We ran DFT-r2SCAN on barium pentatitanate (space group P2<sub>1</sub>/c) and found that its density is 4.55 g/cm³, its energy above competing phases is 1 meV/atom and its cohesive energy is 6.71 eV/atom. As measured, it has a density of 4.58 g/cm³ (monoclinic, calculated from crystal data). When Tm<sub>2</sub>InTe (space group Cmcm) is calculated with r2SCAN+rVV10, the density is 8.97 g/cm³, the energy above competing phases is -24 meV/atom and the states at Fermi level is 0.44 per eV per atom. We ran DFT-r2SCAN on In<sub>24</sub>Al<sub>12</sub>ON<sub>36</sub> (space group P1) (no spin) and found that its density is 6.05 g/cm³ and its cohesive energy is 4.36 eV/atom. We ran r2SCAN+rVV10 on LaPd<sub>2</sub>Te<sub>2</sub> (space group Pnma) and found that its density is 8.29 g/cm³, its energy above competing phases is 33 meV/atom, its cohesive energy is 4.68 eV/atom and its states at Fermi level is 0.32 per eV per atom. We ran DFT-r2SCAN on IrW<sub>23</sub>N<sub>48</sub> (space group C222) and found that its density is 5.67 g/cm³, its energy above competing phases is 233 meV/atom, its cohesive energy is 6.06 eV/atom and its states at Fermi level is 0.11 per eV per atom. When BaScO<sub>3</sub> (space group Pm-3m) is calculated with DFT-r2SCAN, the density is 5.24 g/cm³, the energy above competing phases is 98 meV/atom, the cohesive energy is 5.95 eV/atom and the states at Fermi level is 0.68 per eV per atom. When Ca16Al24Cr3WO64 (space group I-4) is calculated with DFT-r2SCAN, the density is 2.74 g/cm³, the energy above competing phases is 26 meV/atom and the cohesive energy is 6.10 eV/atom. When zirconium triselenide (space group P2<sub>1</sub>/m) is calculated with rev-vdW-DF2, the density is 5.71 g/cm³ and the energy above competing phases is -55 meV/atom. When Fe<sub>6</sub>Ge<sub>2</sub>Si (space group P-62m) is calculated with DFT-r2SCAN, the density is 7.72 g/cm³, the energy above competing phases is 53 meV/atom, the cohesive energy is 4.57 eV/atom and the states at Fermi level is 0.33 per eV per atom. We ran DFT-r2SCAN on Fe2DySiC (space group Cmcm, orthorhombic) and found that its density is 7.73 g/cm³, its energy above competing phases is -17 meV/atom and its states at Fermi level is 0.35 per eV per atom. When Rb2NaPoO3(OH)3 (space group R3) (no spin) is calculated with DFT-r2SCAN, the density is 4.56 g/cm³ and the cohesive energy is 3.44 eV/atom. We ran r2SCAN+rVV10 on K<sub>2</sub>AuI (space group P2<sub>1</sub>/m) and found that its density is 4.58 g/cm³, its energy above competing phases is 40 meV/atom and its cohesive energy is 2.72 eV/atom. We ran DFT-r2SCAN on In8As7N (space group F-43m) and found that its density is 5.69 g/cm³, its energy above competing phases is 89 meV/atom, its cohesive energy is 3.02 eV/atom and its states at Fermi level is 0.07 per eV per atom. We ran r2SCAN+U on BaV<sub>4</sub>O<sub>9</sub> (space group P2/c) and found that its density is 4.79 g/cm³ and its energy above competing phases is 7 meV/atom. When LiNbO3-type magnesium metastannate is calculated with DFT-r2SCAN, the density is 5.70 g/cm³, the energy above competing phases is 6 meV/atom and the cohesive energy is 5.01 eV/atom. When BiSb<sub>3</sub>Te<sub>3</sub> (space group R3m) is calculated with r2SCAN+rVV10, the density is 6.90 g/cm³, the energy above competing phases is 13 meV/atom and the cohesive energy is 2.77 eV/atom.